DFT results

1. tantalum dihydride [Fm-3m, #225], r2SCAN structure: GGA-PBEsol ρ₀λ product (constant mean free path approximation) 7.24 ×10⁻¹⁶ Ω m²
2. 3C-SiC [F-43m], interstitial Na: r2SCAN with HSE06 band edges + a hydrogenic model with r2SCAN's band mass (remark: a lower state may be missing) (+/0) charge transition level above the VBM 2.19 eV, (+/0) charge transition level below the CBM 0.04 eV
3. RhCl3* + B* -> RhCl2* + BCl* on Rh (111): RPBE//rev-vdW-DF2 reaction barrier referenced to the separately adsorbed reactants 0.48 eV
4. Si0.5Ge0.5(100)-(2×1), with one Cl on each dimer atom, reaction SiH2Cl2 → SiH2Cl* + Cl* (opening one of the surface's Si-Ge bonds), 1.22 nm² cell: rev-vdW-DF2//r2SCAN+rVV10 (remark: not checked against measurements; one random arrangement of the alloy) ΔEr for forming the adsorbed products from the non-interacting reactants 1.15 eV
5. interstitial hydrogen in low-density amorphous InGaZnO4 (5.24 g/cm³), 168-atom sample no. 3: HISS + transition-state theory with r2SCAN prefactors (remark: a learned potential made the glass; the activation energy is too high, to judge by measurements) effective activation energy of defect diffusion, charge state +1, 100 to 400 °C 1.30 eV, log10 of the pre-exponential factor of the diffusion coefficient in cm²/s, q = +1, from 100 to 400 °C -2.1
6. Td-tantalum iridium telluride, r2SCAN structure, axes a < b < c: r²SCAN (remark: without dispersion, so weakly bound layers or chains may lie too far apart; its Fermi surface is small, so slight doping could change this greatly) mean Fermi velocity vF 2.83 ×10⁵ m/s
7. gas-phase reaction Ir(EtCp)(cod) → Ir(EtCp) + cod, cod: 1,5-cyclooctadiene: a collision-limit estimate on ωB97M(2)//PBE0-D3(BJ) (remark: not checked against measurements) log₁₀ of the upper-bound high-pressure-limit rate coefficient in s⁻¹ at 200 °C -36.6, log₁₀ of the upper-bound high-pressure-limit rate coefficient in s⁻¹ at 300 °C -26.3, log₁₀ of the upper-bound high-pressure-limit rate coefficient in s⁻¹ at 400 °C -19.1
8. amorphous InGaO_x (In/Ga = 1/1), Ga atom (with a share of the trapped electrons; neighbours O at 1.87, 1.88 and 2.03 Å; nearest metal In at 2.68 Å; 3.89 Å from the defect) at interstitial H (charge -1; as a hydroxyl; nearest metals Ga at 2.4 Å, Ga at 2.5 Å, Ga at 2.5 Å, Ga at 2.8 Å and In at 2.9 Å): LAK on r2SCAN geometries (remark: such values missed their lab check; a learned potential made the glass; it may ionize in a larger cell; metals trap two of the electrons, and in HSE06 such forms are almost never as stable as charge +1; includes a lasting rearrangement of the glass; the sign means little, as η is near 1) ⁷¹Ga quadrupolar coupling constant C_Q -25.7 MHz, EFG asymmetry parameter η 0.86
9. gas-phase reaction Ru(EtCp)Me(CO)2 → Ru(EtCp)(CO)2 + Me: r2SCAN-D4//PBE0-D3(BJ) (remark: not checked against measurements) bond dissociation enthalpy at 298 K 215.9 kJ mol⁻¹
10. surface obtained by adsorbing 5.4 HF per nm² on bare a-Al2O3, removal of one surface atom as AlF3(g), 1.11 nm² cell: rev-vdW-DF2//r2SCAN+rVV10 (remark: not checked against measurements; a rebuilt layer, which a real surface needn't reach; an upper bound; one patch of a glass that a learned potential made; the slab may be too thin) lowest-energy removal cost among the sites examined, any ligands taken off the surface 4.99 eV
11. cassiterite (stannic oxide), oxygen vacancy complexed with nitrogen incorporated on the oxygen sublattice, charge +2, spin 1/2, about C2v symmetry, nucleus: O with 3 Sn at 2.06 to 2.08 Å, 2.99 Å from the atom with the most spin, mean of 4 alike: r2SCAN on HSE06 geometries (remark: in a test radical the isotropic part was over 25% off the all-electron value) isotropic part of the ¹⁷O hyperfine tensor -0.34 MHz, axial component of the ¹⁷O hyperfine tensor, (A∥ − A_iso)/2 -1.65 MHz
12. Cu [Fm-3m], cleavage through a sheet of interstitial H in the (111) plane, 9.04 H per nm² or 1 per 2 primitive cells of the plane, neutral cell, cut between atomic planes 2.06 Å apart: r²SCAN rigid decohesion energy at an opening of 0.25 Å 0.232 J m⁻², rigid decohesion energy at an opening of 0.45 Å 0.564 J m⁻², rigid decohesion energy at an opening of 0.65 Å 0.900 J m⁻², rigid decohesion energy at an opening of 0.9 Å 1.261 J m⁻², rigid decohesion energy at an opening of 1.4 Å 1.749 J m⁻², rigid decohesion energy at an opening of 2.2 Å 2.102 J m⁻²
13. α-quartz SiO2 [P3221], Ag on Si's site, in its lowest form at each charge: HSEsol (remark: depends on the cell's size; not checked against measurements) trace of the relaxation volume tensor for q = -1, EF at the VBM 32.9 Å^3, defect relaxation volume in charge state -1 at EF = E_CBM 16.2 Å^3, biaxial strain coefficient of the formation energy ((001) plane, tensile strain positive) in charge state -1, Fermi energy at the valence-band maximum -87 meV/%, minimum ∂E_form/∂ε over orientations, uniaxial tension along [100] with lateral relaxation, charge state -1, Fermi level at Ev -42 meV/%, formation energy change per unit tensile strain under [100] uniaxial stress, highest value over orientations, q = -1, EF at the valence band maximum -32 meV/%
14. HfSi [Pnma], Hf on Si's site paired with one Si vacancy: r²SCAN (remark: not checked against measurements; uses lower magnetic states in which it wasn't relaxed) E_bind (positive means attraction) for Si vacancy and Hf on Si's site 1.40 eV
15. gaseous MoMeF⁻, anion of: fluoro(methyl)molybdenum: ωB97M-V//ωB97X-D3(BJ) (remark: a ground state's spin is unsure) multiplicity of the most stable spin state 6
16. transition state of the gas-phase protolysis Si(CH3)3(N(CH3)2) + HCl → SiCl(CH3)2(N(CH3)2) + CH4, singlet path: ωB97X-D3(BJ) modulus of the imaginary frequency ω‡ 357 cm-1, d(Si–H) of the additional bond between the reactants 1.91 Å, Mayer bond order of the additional Si–H bond between the two reactants 0.14, net charge of the first reactant fragment from Hirshfeld population analysis 0.38 e